First-principles data

ωB97M-V//ωB97X-D3(BJ) predicts that the gas-phase ion-pair formation e⁻ + SiCl3(acac) → SiCl3⁺ + acac⁻ + e⁻ (acac: acetylacetonato) (remark: not checked against measurements) has a thermodynamic threshold energy at 0 K of 9.26 eV.

PBE0-D3(BJ)//ωB97X-D3(BJ) gives the gas-phase dissociative ionization e⁻ + Si(iPr)F3 → SiF3 + iPr⁺ + 2 e⁻ (remark: not checked against measurements) a thermodynamic threshold energy at 0 K of 11.18 eV.

ωB97M-V//ωB97X-D3(BJ) gives the gas-phase dissociative electron attachment e⁻ + SnMe2(OMe)2 → SnMe2(OMe)⁻ + OCH3 (remark: not checked against measurements) a thermodynamic threshold energy at 0 K of 1.48 eV.

r2SCAN-D4//ωB97X-D3(BJ) predicts that the gas-phase dissociative ionization e⁻ + AlMe(OH) → AlMe + OH⁺ + 2 e⁻ (remark: not checked against measurements) has a thermodynamic threshold energy at 0 K of 17.18 eV.

CCSD(T)//ωB97X-D3(BJ) gives the AsF + H⁻ channel of DEA to gaseous AsHF (remark: not checked against measurements) a thermodynamic threshold energy at 0 K of 2.04 eV.

PBE0-D3(BJ)//ωB97X-D3(BJ) predicts that the polar dissociation of an isolated FeCl(CO)4 molecule to FeCl(CO)3⁻ and CO⁺ by electron impact (remark: not checked against measurements; the double hybrid and the other functionals disagree) has a thermodynamic threshold energy at 0 K of 12.27 eV.

PBE0-D3(BJ)//ωB97X-D3(BJ) predicts that the gas-phase ion-pair formation e⁻ + Co(iPr-amd) → Co⁻ + iPr-amd⁺ (rearranged) + e⁻ (iPr-amd: N,N'-diisopropylacetamidinato) (remark: not checked against measurements) has a thermodynamic threshold energy at 0 K of 7.71 eV.

ωB97M-V//ωB97X-D3(BJ) gives the gas-phase dissociative electron attachment e⁻ + NbO(OMe)3 → Nb(OMe)3 + O⁻ (remark: not checked against measurements) a thermodynamic threshold energy at 0 K of 6.03 eV.